Computed values

VCoGe (P4_2/mmc) / PBEsol+DMFT / largest lasting moment of a d shell in the paramagnet 0.388 μB / largest instantaneous moment of a d shell 1.954 μB / mass enhancement of the quasiparticles 1.419